Simulation summary

| Compound | Space group | Case | Method | Remark | Result |
|---|---|---|---|---|---|
| In1 La3 O6 | Cmc21, No. 36 | magnesium-on-indium substitution | r²SCAN with HSE06 band edges | - | unpaired-spin count for q = +1 0.00; unpaired-spin count for q = 0 1; unpaired-spin count for q = -1 0.00 |
| O4 Pd1 Ti1 | I41md, No. 109 | aluminum-on-titanium substitution | r²SCAN with HSE06 band edges | further charges may be stable | unpaired-spin count for q = 0 1; unpaired-spin count for q = -1 0.00 |
| calcium peroxide | C2/c, No. 15 | nitrogen-on-oxygen substitution | r²SCAN with HSE06 band edges | - | unpaired-spin count for q = +1 2; unpaired-spin count for q = 0 1; unpaired-spin count for q = -1 0.00 |
| olivine-type Mg2SiS4 | - | silicon on the sulfur site, site 8d at 0.17 0.52 0.25 | r²SCAN with HSE06 band edges | further charges may be stable | unpaired-spin count for q = +4 0.00; unpaired-spin count for q = +2 0.00; unpaired-spin count for q = +1 1; unpaired-spin count for q = 0 0.00; unpaired-spin count for q = -1 1; unpaired-spin count for q = -2 0.00 |